First-principles data

crystal; space group; system; theory; mean distance to the nearest neighbour [Å]; distance between the film's outermost nuclei [Å]; shortest distance between two atoms [Å]
HfZrO₄ (HZO); P2₁/m; (010) face, 7.1 Å thick layer; DFT (PBEsol); 2.008; 5.667; 1.990
PPbSY; P4/mmm; (110) face, 5.7 Å thick layer; DFT (PBEsol); 2.721; 2.837; 2.639
PdAuSn8; C222; (010) surface, 5.8 Å film; DFT (PBEsol); 2.752; 2.755; 2.743
HfTiO4; P21212; (010) surface, 10.1 Å film; DFT (PBEsol); 1.896; 9.302; 1.800